{"compound": "AlZnMgCa", "space_group": "F-43m, no. 216", "system": "under 4.5 GPa pressure", "method": "r²SCAN", "density of states N(E) averaged over approximately E_F ± 0.2 eV [states/eV per atom]": 0.263, "⟨v_F⟩ [10⁵ m/s]": 10.18}